Simulation summary

| Formula | Space group | lab value | Functional | Result |
|---|---|---|---|---|
| bcc Ta | - | density 16.6 g/cm³ (bulk), cohesive energy 186.9 kcal/mol (heat of atomization) | r2SCAN+rVV10 | density 16.80 g/cm³; cohesive energy 8.34 eV/atom; states at Fermi level 1.211 per eV per atom |
| Hf₂Si | I4/mcm | density 11.685 g/cm³ (X-ray) | r2SCAN+rVV10 | density 11.60 g/cm³; energy above competing phases -77 meV/atom; cohesive energy 6.87 eV/atom; states at Fermi level 0.38 per eV per atom |